{"compound": "AgCd2AlSe4", "space_group": "I-42m", "method": "GGA-PBEsol", "C13 [GPa]": 49.52, "C33 [GPa]": 67.03, "C44 [GPa]": 23.29, "Poisson's ratio (Voigt–Reuss–Hill average)": 0.364, "longitudinal sound velocity vl (polycrystalline) [km s⁻¹]": 3.825, "polycrystalline transverse sound velocity [km s⁻¹]": 1.768}
{"compound": "Mg2CdZnSe4", "space_group": "I-42m", "method": "HSE", "C13 [GPa]": 44.22, "C33 [GPa]": 66.10, "C44 [GPa]": 27.12, "Poisson's ratio (Voigt–Reuss–Hill average)": 0.335, "longitudinal sound velocity vl (polycrystalline) [km s⁻¹]": 4.255, "polycrystalline transverse sound velocity [km s⁻¹]": 2.121}